Simulation summary

[r2SCAN meta-GGA] NaNb₂O₈P (P2₁2₁2₁, orthorhombic): effective mass of holes in the b direction = 4.0 m_0, hole effective mass along the a axis = 4.2 m_0, hole effective mass along [001] = 50 m_0
[r2SCAN meta-GGA] PtTmAs (P6₃/mmc, hexagonal): reflectivity at 450 nm = 41 %, reflectivity at 550 nm = 42 %, reflectivity at 633 nm = 48 %, reflectivity at 650 nm = 49 %
[r2SCAN+U] Ru₂CoSr₆O₁₂ (C2/m, monoclinic): principal component of the electric field gradient at the cobalt site = -10.3 ×10²¹ V/m², EFG asymmetry parameter η at the Co site = 0.38, unsigned quadrupole coupling constant (QCC) of Co = 105 MHz, position of the highest-frequency peak in the cobalt NQR spectrum = 22.2 MHz, principal component of the electric field gradient at the ruthenium site = 1.43 ×10²¹ V/m², EFG asymmetry parameter η at the Ru site = 0.40
[r2SCAN meta-GGA] PdIr₂Y₅ (I4/mcm, tetragonal): volume = 24 Å³/atom
[r2SCAN meta-GGA] InAlP2 (I-42d): B/G ratio = 1.87, longitudinal sound velocity = 6.07 km s⁻¹, transverse sound velocity = 3.39 km s⁻¹, mean sound speed = 3.77 km s⁻¹, Debye temperature TD = 396 K, minimum phonon thermal conductivity = 0.89 W/m-K
[HSE06 hybrid DFT] FeCaF₅ (P2₁/c, monoclinic): calculated minimum vertical gap between the valence and conduction bands = 5.11 eV
[r2SCAN meta-GGA] GaRhCoNb (F4̄3m, cubic): volume magnetization μ0M = 0.41 T, P(EF) = 100 %
[r2SCAN shifted to the HSE06 gap] CuLiK₂F₆ (Fm3̄m, cubic): direct absorption edge (α = 10 μm⁻¹) = 4.29 eV, linear absorption coefficient (direct transitions, 589 nm) = 0.00 per μm, theoretical maximum power conversion efficiency of a 0.5 μm thick solar cell from direct absorption = 0.0 %
[r2SCAN+U+rVV10] CrRbH₂F₆ (C2/c, monoclinic): site-projected magnetic moment of Cr = 2.38 μ_B
[HSE06 hybrid DFT] ZrCdK₂O₄ (P2/m, monoclinic): calculated E_gap = 4.0 eV
[r2SCAN meta-GGA] ZnIrScY (F4̄3m, cubic): density of states at the Fermi level with spin-orbit coupling = 0.54 per eV per atom, E_coh with spin-orbit coupling = 4.66 eV per atom
[r2SCAN meta-GGA] Rh3B2 (Fdd2): CIELAB lightness = 77, CIELAB a* = 2, colour coordinate b* = 4, C*ab = 4
[r2SCAN meta-GGA] Rh₆SrGeAs₃ (P6̄m2, hexagonal): 4d orbital population per Rh atom (occupied states) = 8.4, EF-referenced center of mass of the occupied Rh 4d partial DOS = -2.82 eV, 4s orbital population per Ge atom (occupied states) = 1.4, EF-referenced center of mass of the occupied Ge 4s partial DOS = -9.88 eV, 4p orbital population per Ge atom (occupied states) = 2.7, EF-referenced center of mass of the occupied Ge 4p partial DOS = -4.64 eV
[r2SCAN meta-GGA] KNdN₄H₈ (C2/c, monoclinic) (remark: 4f levels left out): E_hull = 0.0 meV per atom, crystal density = 2.52 g/cm³
[r2SCAN meta-GGA] Sn₄PdRhSr₂ (Amm2, orthorhombic): density of states at the Fermi level with spin-orbit coupling = 0.39 per eV per atom
[r2SCAN+rVV10] EuGdAuTe3 (P21/m): 5d orbital population per Eu atom (occupied states) = 1.5, 4f orbital population per Eu atom (occupied states) = 6.9, EF-referenced center of mass of the occupied Eu 4f partial DOS = -0.16 eV, 5d orbital population per Gd atom (occupied states) = 2.0, 4f orbital population per Gd atom (occupied states) = 7.1, EF-referenced center of mass of the occupied Gd 4f partial DOS = -6.09 eV
[r2SCAN+rVV10] monoclinic cacodylic acid (C₂H₇AsO₂): formation energy from the elements = -0.5 eV per atom
[r2SCAN meta-GGA] Zn₁₆Sc₂Ge (R3m, rhombohedral): volume = 15 Å³/atom
[r2SCAN+rVV10] MgBeTe2 (P-4m2): stiffness matrix element C11 = 83.2 GPa, stiffness matrix element C12 = 18.9 GPa, stiffness matrix element C13 = 37.5 GPa, stiffness matrix element C33 = 79.8 GPa, stiffness matrix element C44 = 24.9 GPa, stiffness matrix element C66 = 12.9 GPa
[r2SCAN meta-GGA] Pd₂PuSi₂ (I4/mmm, tetragonal): magnetic moment per atom = 0.0 μB/atom
[r2SCAN meta-GGA] InZn₅ (Cmmm, orthorhombic): N(EF) = 0.30 per eV per atom
[r2SCAN+U] MnRhIrO6 (P-31c): plasma frequency = 1.70 eV, rms electron group velocity at EF = 1.90 ×10⁵ m/s, λ × ρ0 = 34.6 ×10⁻¹⁶ Ω m², minimum plasma frequency = 1.66 eV, Drude plasma energy (maximum over directions) = 1.79 eV, figure of merit ρλ along the optimal transport axis = 33.2 ×10⁻¹⁶ Ω m²
[r2SCAN meta-GGA] NiCoVS4 (Imma): N(EF) = 0.64 per eV per atom
[r2SCAN+rVV10] PaOSeI (R3m, rhombohedral): principal component of the electric field gradient at the protactinium site = 60.1 ×10²¹ V/m², EFG asymmetry parameter η at the Pa site = 0.00, principal component of the electric field gradient at the oxygen site = -2.73 ×10²¹ V/m², EFG asymmetry parameter η at the O site = 0.00, unsigned quadrupole coupling constant (QCC) of O = 1.69 MHz, position of the highest-frequency peak in the oxygen NQR spectrum = 0.507 MHz
[r2SCAN meta-GGA] Ta2Mn3Ru (P63/mmc): average QTAIM atomic volume of Ta = 15.5 Å3, average QTAIM atomic volume of Mn = 12.1 Å3, average QTAIM atomic volume of Ru = 18.3 Å3
[r2SCAN meta-GGA] ScCaB₄ (P6/mmm, hexagonal): spectral position of the reflectivity minimum = 720 nm, dip reflectance = 29 %
[r2SCAN meta-GGA] Ba2ScPd7P3 (I-4m2): N(EF) = 0.36 per eV per atom
[r2SCAN+rVV10] C18H38N4O7 (C2): 2p orbital population per N atom (occupied states) = 3.9, centre of gravity of the occupied N 2p states with respect to the top of the valence band = -6.07 eV
[r2SCAN meta-GGA] PuUCa₂P₄ (P2/m, monoclinic): site-projected magnetic moment of U = 1.64 μ_B, site-projected magnetic moment of Pu = 4.49 μ_B
[r2SCAN+rVV10] Tl3Np3ZrS8 (R-3m): principal component of the electric field gradient at the thallium site = -7.38 ×10²¹ V/m², EFG asymmetry parameter η at the Tl site = 0.18, principal component of the electric field gradient at the zirconium site = 0.43 ×10²¹ V/m², EFG asymmetry parameter η at the Zr site = 0.00, unsigned quadrupole coupling constant (QCC) of Zr = 1.81 MHz, position of the highest-frequency peak in the zirconium NQR spectrum = 0.544 MHz
[r2SCAN+rVV10] C₁₄H₈S₂ (P2₁/c, monoclinic): stiffness matrix element C44 = 8.2 GPa, stiffness matrix element C55 = 3.1 GPa, stiffness matrix element C66 = 8.9 GPa, stiffness matrix element C15 = 6.4 GPa, stiffness matrix element C25 = -1.0 GPa, stiffness matrix element C35 = -1.0 GPa
[r2SCAN+rVV10] YSrKCl₆ (P3̄1c, trigonal): unsigned quadrupole coupling constant (QCC) of Cl = 6.42 MHz, position of the highest-frequency peak in the chlorine NQR spectrum = 3.65 MHz